Formula	Symmetry	Case	Method	Result
scheelite hafnium germanate	-	sheared by +2.25% between the [100] and [001] axes	r2SCAN meta-GGA	energy difference ΔE with respect to the unstrained lattice 1.394 meV atom⁻¹; shear stress component 1.892 GPa
H4K4NiPt	P4/mmm, #123	uniaxial [110] strain of -1%	DFT (PBE)	energy difference ΔE with respect to the unstrained lattice 0.228 meV atom⁻¹; stress along the uniaxial loading direction (positive for tension) -0.358 GPa
2H-tungsten disulfide	P6_3/mmc, #194	-2.25% strain along the [11-20] axis, no transverse cell relaxation	SevenNet-l3i5+D3(BJ) (machine-learned potential)	energy difference ΔE with respect to the unstrained lattice 5.961 meV atom⁻¹; stress along the uniaxial loading direction (positive for tension) -4.981 GPa
Sn2Si3C5	Cm	+2.4% uniaxial strain along [010]	DFT (PBE)	energy difference ΔE with respect to the unstrained lattice 6.948 meV atom⁻¹; stress along the uniaxial loading direction (positive for tension) 7.377 GPa
GaP	R-3m	+1.5% biaxial strain in the (0001) plane, other dimensions held	r2SCAN meta-GGA	energy difference ΔE with respect to the unstrained lattice 5.629 meV atom⁻¹; mean in-plane stress σ_∥ (positive = tensile) 2.858 GPa
ordered Mg0.75Zn0.25O	Pm-3m, #221	uniaxial [111] strain of -3%	PET-OMat-S (machine-learned potential)	energy difference ΔE with respect to the unstrained lattice 8.127 meV atom⁻¹; stress along the uniaxial loading direction (positive for tension) -8.765 GPa
Al4Co15	P4/mmm, #123	-2% isotropic strain within the (001) plane	MEAM (force field)	energy difference ΔE with respect to the unstrained lattice 8.983 meV atom⁻¹; mean in-plane stress σ_∥ (positive = tensile) -6.143 GPa
Al3As2P	I-4m2, #119	uniaxial [100] strain of -0.75%	RPBE	energy difference ΔE with respect to the unstrained lattice 0.458 meV atom⁻¹; stress along the uniaxial loading direction (positive for tension) -0.838 GPa
BaO9Sr2Ti3	P4/mmm, #123	uniaxial [110] strain of -1.5%	rigid-ion Morse (force field)	energy difference ΔE with respect to the unstrained lattice 2.187 meV atom⁻¹; stress along the uniaxial loading direction (positive for tension) -3.861 GPa
Cd3Cu2P10	R3m, #160	+1% strain along the [1-100] axis, no transverse cell relaxation	PET-OMat-S (machine-learned potential)	energy difference ΔE with respect to the unstrained lattice 0.882 meV atom⁻¹; stress along the uniaxial loading direction (positive for tension) 1.394 GPa
Sn2STe	-	sheet, +1% biaxial strain in its plane	PET-OMat-S (machine-learned potential)	energy difference ΔE with respect to the unstrained lattice 1.996 meV atom⁻¹; average in-plane stress (tensile positive) 0.640 N/m
face-centered cubic copper	-	-0.8% isotropic strain within the (001) plane	CHGNet 0.3.0 (machine-learned potential)	energy difference ΔE with respect to the unstrained lattice 0.297 meV atom⁻¹; mean in-plane stress σ_∥ (positive = tensile) -0.544 GPa
SD-Li2NO2P	-	+2% isotropic strain within the (010) plane	revPBE+D3(BJ)	energy difference ΔE with respect to the unstrained lattice 4.792 meV atom⁻¹; mean in-plane stress σ_∥ (positive = tensile) 3.981 GPa
AgY2Ge2	P4/mbm	-1% biaxial strain in the (100) plane	DFT (PBE)	energy difference ΔE with respect to the unstrained lattice 2.143 meV atom⁻¹; mean in-plane stress σ_∥ (positive = tensile) -1.432 GPa
AlAsGaP	R3m, #160	+0.5% isotropic strain within the (11-20) plane	GFN1-xTB (tight binding)	energy difference ΔE with respect to the unstrained lattice 0.458 meV atom⁻¹; mean in-plane stress σ_∥ (positive = tensile) 0.632 GPa
GeMoSi	I4mm, #107	-3% isotropic strain within the (001) plane	PET-OMAD-S (machine-learned potential)	energy difference ΔE with respect to the unstrained lattice 34.48 meV atom⁻¹; mean in-plane stress σ_∥ (positive = tensile) -13.78 GPa
HfNa2O4Zn	C2/m, #12	sheared by +3.6% between the [010] and [100] axes	DFT (PBE)	energy difference ΔE with respect to the unstrained lattice 2.145 meV atom⁻¹; shear stress component 1.554 GPa
S4Se2W3	-	2D sheet, -3% uniaxial strain along the shortest lattice vector	DFT (PBEsol)	energy difference ΔE with respect to the unstrained lattice 12.89 meV atom⁻¹; uniaxial membrane stress (negative in compression) -4.815 N/m
cubic tungsten trioxide	-	+1.5% isotropic strain within the (001) plane	BLYP	energy difference ΔE with respect to the unstrained lattice 11.78 meV atom⁻¹; mean in-plane stress σ_∥ (positive = tensile) 8.354 GPa
GeInO7ScSi	P1, #1	under biaxial strain of +2.4% in the (001) plane, other dimensions fixed	SevenNet-0 (machine-learned potential)	energy difference ΔE with respect to the unstrained lattice 13.18 meV atom⁻¹; mean in-plane stress σ_∥ (positive = tensile) 6.636 GPa
ordered Ge0.9Si0.1	R3m, #160	+3% isotropic strain within the (10-10) plane	Tersoff (force field)	energy difference ΔE with respect to the unstrained lattice 20.96 meV atom⁻¹; mean in-plane stress σ_∥ (positive = tensile) 4.759 GPa
α-TeO2	P41212	-3.6% uniaxial strain along [110], other dimensions held	PET-OMAD-S (machine-learned potential)	energy difference ΔE with respect to the unstrained lattice 9.341 meV atom⁻¹; stress along the uniaxial loading direction (positive for tension) -6.077 GPa
KLaTi2O6	Amm2	+1% biaxial strain in the (001) plane	r2SCAN meta-GGA	energy difference ΔE with respect to the unstrained lattice 2.783 meV atom⁻¹; mean in-plane stress σ_∥ (positive = tensile) 3.705 GPa
EuPbSeTe	R3m	+1.5% biaxial strain in the (0001) plane, other dimensions held	SevenNet-0 (machine-learned potential)	energy difference ΔE with respect to the unstrained lattice 3.823 meV atom⁻¹; mean in-plane stress σ_∥ (positive = tensile) 1.228 GPa